Calculations on one HCl molecule in glassy SiO2 of low density with r²SCAN+rVV10 (remark: not checked against measurements; the glass is a bond-switching model) yield a solution energy at the lowest site (from the free gas, negative if bound, median over 5 cells) of -0.40 eV and a solution energy at the lowest site with zero-point energy (from the free gas, negative if bound, median over 5 cells) of -0.35 eV.
With PBE0-D3(BJ) on r²SCAN+rVV10 geometries, we obtain for one Kr atom in porous methylated silica glass (SiCOH) containing two CH3 groups per three Si (modeled by Si27C18O45H54) (remark: not checked against measurements; the glass is a bond-switching model) a solution energy at the lowest site (from the free gas, negative if bound, median over 5 cells) of -0.23 eV.